Simulation summary

DFT (r2SCAN) predicts that Cd_In substitutional defect at a 30° Shockley partial with In core in InP (indium phosphide) [F-43m] (Burgers vector 1/6⟨112⟩, line along ⟨110⟩, glide plane (111), core structure: glide set, with its core atoms paired along the line, one defect per 16.7 Å of line) has a dNN(Cd), bulk, q = -1 of 2.56 Å and a Löwdin atomic charge on Cd in the bulk (q = -1) of 1.30 e.